Calculated properties

rev-vdW-DF2 gives Rh(CH2CHCH2)(CO)2 on O/Rh(211) at an O precoverage of 7.5 atoms/nm² (slab area 1.07 × 10⁻¹⁴ cm² per cell) (remark: the layer rearranges into a higher form than its reference, and a lower one may exist) a shortest bond from adsorbate Rh to surface Rh of 2.66 Å, a closest C(ads)–Rh(surf) contact of 2.03 Å, a largest Rh-C bond length inside the adsorbate of 2.26 Å, a r_max(C–C), adsorbate-internal bonds of 1.46 Å and a carbon–oxygen bond length in the adsorbate of 1.18 Å.